Computed values

Formula	Space group	Case	Method	Remark	Result
SiO2 glass	-	reaction Si-O + H2 → Si-H + H-O of one molecule with one Si-O bond, at one typical 1.63 Å bond of the attacked SiO4 unit, leaving O shared by 2 Si with a bond angle of 142°, transition-state values	r²SCAN+rVV10	a learned potential made the glass	net Bader charge of the silicon atom under attack 3.21 e; net atomic charge of the leaving O from Bader analysis -1.54 e; Bader effective charge of the attacking H atom from the molecule -0.62 e; QTAIM charge of the transferred H atom 0.60 e
amorphous 4:2:3 indium-gallium-zinc oxide	-	O atom (of a hydroxyl; neighbours Ga at 1.89 Å (which has 5 O), Zn at 1.93 Å (4 O); H at 0.995 Å; 0.99 Å from the defect) at interstitial H (charge +1; as a hydroxyl; nearest metals Ga at 2.3 Å, Zn at 2.4 Å, Ga at 2.8 Å, In at 3.1 Å and Zn at 3.2 Å)	LAK on r²SCAN geometries	such values missed their lab check; a learned potential made the glass; the sign means little, as η is near 1	¹⁷O C_Q -5.23 MHz; asymmetry parameter of the nuclear quadrupole interaction 0.78
corundum-type gallium oxide	-	As-on-Ga substitution	HSE06	-	shortest As–O separation, defect charge +2 1.80 Å; off-centre displacement of the As atom at charge +2 0.13 Å; shortest As–O separation, defect charge 0 2.04 Å; off-centre displacement of the As atom at charge 0 0.03 Å
Mg replacing Ni at the (110) twin boundary in NiSi with the MnP structure	-	preferred segregation site, areal solute density 1/0.68 nm⁻²	r2SCAN	-	shortest Mg-Si distance from the solute 2.49 Å; shortest Mg-Ni distance from the solute 2.60 Å; Bader charge of solute Mg 1.60 e; atomic volume of the Mg solute (Voronoi) 13.6 Å^3
gaseous Si(vinyl)2⁻	-	doublet, anion of: divinylsilicon	ωB97X-D3(BJ)	-	charge on the Si atom from Hirshfeld population analysis (HPA) -0.22 e; Hirshfeld charge on each vinyl ligand -0.39 e; Hirshfeld spin density on Si 0.55; Hirshfeld spin population on each vinyl ligand 0.22
interstitial O in amorphous In-Ga oxide (In:Ga = 1:1)	-	charge -2, as an oxide ion, with O bonded to Ga at 1.93 Å, Ga at 2.05 Å, In at 2.23 Å, In at 2.23 Å	r2SCAN	a learned potential made the glass	ω_max of the defect (harmonic, host fixed) 569 1/cm; net Bader charge of that oxygen atom -1.33 e
interstitial O in amorphous In-Zn oxide (In:Zn = 2:1)	-	at a site where it rests at charge 0 as a peroxide ion, with O bonded to In at 2.22 Å, In at 2.25 Å, and O bonded to In at 2.22 Å, In at 2.31 Å, Zn at 2.40 Å, Fermi level at the conduction band minimum, against ½O2	DD-PBE0	a learned potential made the glass; not checked against measurements, and a related check on crystals missed; one site in one model	energy required to form the defect in charge state 0 0.73 eV; energy required to form the defect in charge state -2 -0.99 eV
wz-Al0.67Sc0.33N with Si and compensating vacancies on 18.8% and 6.25% of the cation lattice sites, respectively	-	zero pressure, one Al20Sc16Si9N48 SQS	r²SCAN+rVV10	-	ECN of Al 3.9; mean bond length at Al sites 1.897 Å; ECN of Sc 4.0; mean bond length at Sc sites 2.081 Å; ECN of Si 3.9; mean bond length at Si sites 1.767 Å
m-ZrO2(-111) hydroxylated with 4.5 bridging OH nm⁻²	-	reaction O-H* + Hf(NMe2)4 → O-Hf(NMe2)3* + HNMe2 (Hf(NMe2)4 = tetrakis(dimethylamido)hafnium) at a full inhibitor layer of butanal (bound by butanal + H* → C4H9O*; 3.0 per nm²), less one molecule per cell,, A = 1.33 nm², P = 10 Pa	transition-state theory on ωB97M-V//r²SCAN+rVV10	not checked against measurements; an unconfirmed saddle; with estimated vibrations	Arrhenius activation energy E_a with the adsorbed state as initial state, T = 250 °C 0.56 eV; log k (base 10, k in s⁻¹) for the surface reaction from the adsorbed state at 250 °C 7.7; log10 of the rate constant of the reverse reaction in s⁻¹ at 250 °C 9.1; log10 of the reaction probability at 250 °C 0.0
the aqueous cleavage of the Si-C bond of Si(OSiH3)3-CH3 (a cluster model of a low-k organosilicate) by water	-	3 further explicit waters, in pure water, associative path	ωB97M-V/C-PCM//B3LYP-D4	this method missed its lab check	activation free energy at 25 °C (largest rise from the reactants or any earlier minimum) 213.2 kJ mol⁻¹; log10 of the reaction rate per bond in 1/s from the Eyring equation for pure water at 25 °C -24.5
TaN(001)/a-Al2O3/TaN(001) stack	-	N atom (bonded to 1 Al at 1.76 Å and 4 Ta at 2.13 to 2.33 Å; 0.7 Å outside the electrode's outer plane) in a stack	r2SCAN	one small model of the interface; the stack has a lower, rebuilt form	ground-state atoms-in-molecules (AIM) charge on N -1.93 e
the gas-phase dissociation BMe2(SMe) → BMe(SMe) + CH3	-	-	r²SCAN-D4//ωB97X-D3(BJ)	not checked against measurements	ΔE_diss(0 K) 3.96 eV
Re_Zr substitutional defect in freestanding single-layer β-ZrNCl	-	-	rev-vdW-DF2	depends on the cell's size; a carrier spreads over the cell; not checked against measurements	formation energy when neutral (from hcp Re and hcp Zr) 6.95 eV
amorphous HfO2 between TaN(001) electrodes with 4.8 more O per nm²	-	Ta atom (bonded to 6 N at 2.16 to 2.37 Å and 2 Ta at 2.75 to 2.78 Å; 4.3 Å into the electrode from the electrode's outer plane) in a stack	r²SCAN ΔSCF	atoms' shifts narrowly missed their lab check; one small model of the interface; the stack has a lower, rebuilt form	ΔE_B(Ta 4f) relative to TaF5 vapor (solid referred to the Fermi level, vapor to the vacuum level) -11.90 eV; relative Ta 4f binding energy (mean line inside the electrode set to zero) -0.04 eV
surface-fluorinated α-Al2O3(0001), 10.2 F nm⁻²	-	reaction Al* + 3 F* + 3 Ga(NMe2)3(g) → Al vacancy + Al(NMe2)3(g) + 3 GaF(NMe2)2(g) at a top Al atom (originally bonded to 3 F and 3 O), reconstructed surface, 1.37 nm² cell	RPBE//r²SCAN+rVV10	r2SCAN+rVV10 missed its lab check on which materials etch; the starting site has a lower form; the surface has many rebuilt forms, and lower ones may exist	overall ΔE per removed atom 3.50 eV
non-crystalline In-Zn oxide of metal composition In:Zn = 1:3	-	O atom (bonded to 2 In and 2 Zn; 3.73 Å from the defect) at interstitial H (charge +1; as a hydroxyl; nearest metals Zn at 2.4 Å, Zn at 2.4 Å, Zn at 2.4 Å, In at 2.5 Å and In at 2.7 Å)	HSE06 on r²SCAN geometries	such values missed their lab check; a learned potential made the glass	¹⁷O C_Q 1.22 MHz
amorphous phase of Ta30Al45C25	-	melt-quench model	PBEsol	some light atoms bonded to each other; a learned potential made the glass	minimum C–C interatomic distance 1.46 Å; minimum C–Ta nearest-neighbour separation 2.02 Å; minimum C–Al nearest-neighbour separation 1.94 Å; minimum Ta–Ta interatomic distance 2.73 Å; minimum Ta–Al nearest-neighbour separation 2.57 Å; minimum Al–Al interatomic distance 2.47 Å
gaseous ZrMe2	-	name: dimethylzirconium	CCSD(T)//ωB97X-D3(BJ)	not checked against measurements; a ground state's spin is unsure	ionisation energy (vertical) 6.34 eV; adiabatic ionization energy (AIE) 6.17 eV; EA (vertical) 0.78 eV; electron affinity (adiabatic) 0.89 eV
Ru(tmm)(CO)3 adsorbed on Ru(0001) precovered with 1.9 tmm per nm²	-	1.59 nm² cell, tmm: trimethylenemethane	r²SCAN+rVV10//rev-vdW-DF2	the same calculation in rev-vdW-DF2 missed its lab check on clean surfaces	adsorption energy, with more negative values meaning stronger binding -3.79 eV
HN(CH3)2 adsorbed on Al-terminated θ-CuAl2(001)	-	-	RPBE//rev-vdW-DF2	the same calculation in rev-vdW-DF2 missed its lab check	adsorption energy, with more negative values meaning stronger binding -0.56 eV; ΔE_form with CH4, NH3 and H2 gases as the energy reference 1.63 eV
the reaction Rh(CH2CHCHCH2)Cp(g) + 2 HCHO(g) → Rh(s) + 9/2 C2H2(g) + 2 CO(g) + 3 H2(g)	-	-	ωB97M(2) with measured sublimation enthalpies	the same calculation in ωB97M-V missed its lab check	heat of reaction at 298 K (ΔH) 8.59 eV
α-beryllium oxide	-	O vacancy, global-minimum configuration found for each charge state	HSE06	not checked against measurements	relaxation volume in charge state +2 with the Fermi level at the valence band maximum 5.6 Å^3; relaxation volume in charge state +2 with the Fermi level at the conduction band minimum 21.6 Å^3; dΔE_f/dε for (001) in-plane biaxial strain (positive in tension), q = +2, ε_F = 0 at the VBM -49 meV/%; strain sensitivity of the charged-state formation energy at the VBM, q = +2, uniaxial tensile stress along [100], signed per unit tensile strain -18 meV/%
gas-phase reaction SiF4(CO) → SiF4 + CO	-	-	r²SCAN-D4//PBE0-D3(BJ)	not checked against measurements; a ligand is only loosely held	bond dissociation enthalpy, ΔH_298 3.2 kJ mol⁻¹
3C-SiC	F-43m	O on C's site next to P on Si's site, in its lowest form at each charge	r2SCAN	the pair may not be bound; not checked against measurements	P_min (q = +3, E_F at VBM), lowest principal value of the elastic dipole tensor P_ij (P > 0 for expansion) -6.1 eV; middle principal elastic dipole moment at charge +3, Fermi level at VBM (sign convention: positive expands the crystal) -6.1 eV; highest principal component of the elastic dipole tensor, P_max (charge state +3, Fermi level at the valence band maximum, positive for expansion of the host) 7.7 eV
half-monolayer (2×1) phase of O in triply coordinated sites on Mo(110)	-	surface Mo atom (bonded to 2 O and 10 Mo, and to S of the adsorbate; 1.1 Å below the adsorbate-free surface's top heavy atom) beside reacted MeSH (split into CH3S (on Mo) and H (on Mo)), areal coverage of 0.89 per square nanometer	PBEsol ΔSCF on r²SCAN+rVV10 geometries	its lab check passed, but had no case like this; other products may be lower	binding energy E_b of the molybdenum 3d5/2 level with respect to the Fermi energy after calibration to one experimental line 228.27 eV; molybdenum 3d5/2 core-electron binding energy shift (ΔCEBE) from the same level in the substrate 0.38 eV
amorphous HfO2 with 6.7 OH per nm²	-	bis(2,4-dimethylpentadienyl)ruthenium adsorbed, 1.19 nm² cell	rev-vdW-DF2//r²SCAN+rVV10	not checked against measurements; one patch of a glass that a learned potential made	E_ads of the molecule (negative = bound) -1.20 eV
low-density a-InGaZnO4 model with ρ = 5.53 g·cm⁻³	-	O atom (bonded to 1 In, 1 Ga and 2 Zn at 1.88 to 2.26 Å), quenched, defect-free, sample ID 4	r²SCAN with semicore states	such values missed their lab check; a learned potential made the glass	¹⁷O C_Q 3.19 MHz
YZn3	Pnma	r²SCAN geometry, b < a < c setting	LAK + Boltzmann transport with a constant mean free path	the same calculation in r2SCAN missed its lab check	ordinary low-field Hall coefficient R_H for B ∥ a at 295 K (negative for electrons) 2.25 ×10⁻¹⁰ m³/C; ordinary R_H at 295 K (H ∥ b, low-field limit, negative if electron-like) 1.55 ×10⁻¹⁰ m³/C; normal Hall coefficient at 295 K in a weak magnetic field parallel to c (negative for n-type conduction) 6.00 ×10⁻¹⁰ m³/C; orientationally averaged weak-field ordinary Hall coefficient at 295 K 3.27 ×10⁻¹⁰ m³/C
*Al(CH3)ClF → *Al(CH3)Cl + *F on the Al/Rh-terminated RhAl(110) facet	-	-	RPBE//rev-vdW-DF2	-	forward activation barrier from the adsorbed reactant 0.64 eV; E_TS − E(gas-phase reactant) -0.35 eV
reaction TiCl2* + H* → TiCl* + HCl* on Si/Ti-terminated C54-TiSi2(131) (axes a < b < c)	-	-	harmonic transition-state theory on r²SCAN+rVV10//rev-vdW-DF2	the same calculation in rev-vdW-DF2 missed its lab check on barriers; freeing the products takes more than this barrier; the saddle is mainly another motion than the bond's breaking; a reactant or product has no intact minimum	log10 of the forward rate constant in site⁻¹ s⁻¹ at 200 °C and unit coverages -18.1; log10 of the forward rate constant in site⁻¹ s⁻¹ at 300 °C and unit coverages -12.4; log10 of the forward rate constant in site⁻¹ s⁻¹ at 400 °C and unit coverages -8.5
perovskite SrTiO3 with 4 Ti replaced by Zr in a supercell of 8 formula units	-	1 SQS, stress = 0, SG Cc, pseudocubic a ≤ b ≤ c	r²SCAN+rVV10	not checked against measurements; the cell is polar, so this may be a frozen ferroelectric's response; omits the quantum motion that keeps real SrTiO3 non-polar; includes local shifts around the defects	P_ion (formal charges) 11.6 μC/cm2
missing aluminum atom on the C2/m CuAl(20-1) surface terminated by a mixed aluminum–copper layer	-	reconstructed within the 1×1 surface cell to the lowest energy found, bulk cell angle β = 125°	RPBE	not checked against measurements; its lowest form is Cu vacancy plus Cu on Al's site; this form of the face wouldn't be stable in equilibrium	effective formation energy for the stoichiometric composition of the bulk at 300 °C, relative to that bulk 0.33 eV